Computed values

[PBEsol] ordered Ta0.75Nb0.25AsSe in C2: V/N = 18 Å³ per atom
[PBEsol] Li2Al2Se3S in C2: V/N = 22 Å³ per atom
[r2SCAN+D3(BJ)] ZrCl2I2 in C2/c: V/N = 35 Å³ per atom
[MACE-MPA-0 (machine-learned potential)] TaNb2Ge6 in C222: V/N = 16 Å³ per atom
[rVV10] ordered PdSe1.75S0.25 in P3m1: V/N = 21 Å³ per atom
[PET-OMAD-S (machine-learned potential)] BeHg3Te4 in I-42m: V/N = 31 Å³ per atom
[HSE06] Ta2Ti3NbMo10 in Amm2: V/N = 16 Å³ per atom
[PBEsol] CaHfSb2 in R-3m: V/N = 27 Å³ per atom